First-principles data

Within r2SCAN, Hf2ZrO6 (Pca2_1) is found to have a shear modulus of 115 GPa and a Young's modulus of 292 GPa.

Within r²SCAN+rVV10, CaO2 (Pa-3) is found to have a volume of 13 Å³/atom.

Within HSE06, Al2SeS (R3m) is found to have a calculated least direct gap of 3.27 eV and a calculated band gap with spin-orbit coupling of 2.21 eV.

TlCrS2 (R-3m) was studied in r²SCAN+rVV10, where its shear modulus equals 35 GPa and its Young's modulus equals 90 GPa.